Computed values

crystal & symmetry & method & result \\
\hline
SrSiO3 & P-1 & HSE06 hybrid DFT & theoretical E_g 6.19 eV \\
rhombohedral PdPt₃S₈ & R-3m & r²SCAN+rVV10 & B/G 1.89; longitudinal wave speed c_L 3.47 km/s; v_t 1.93 km/s; average sound velocity 2.15 km/s; Debye characteristic temperature 237 K; amorphous limit of the lattice thermal conductivity 0.56 W/(m K) \\